| compound | case | theory | remark | ΔEB(O 1s) with respect to the pristine-film O average [eV] |
|---|---|---|---|---|
| amorphous phase of In-Ga-Zn-O with 1:1:4 cation stoichiometry | O atom (of a hydroxyl; neighbours Zn at 2.02 Å (which has 4 O), Zn at 2.09 Å (4 O), In at 2.27 Å (5 O); H at 0.982 Å; 0.98 Å from the defect) at an O vacancy holding two H (charge +2; as one H on metal and a hydroxyl; the missing O was bonded to 1 In and 3 Zn; nearest metals Zn at 1.9 Å, Zn at 2.0 Å, Zn at 2.4 Å, In at 2.6 Å and Ga at 3.1 Å) | r²SCAN ΔSCF | a learned potential made the glass; without the cell's charged background, about 0.2 eV higher per unit of positive charge | 1.47 |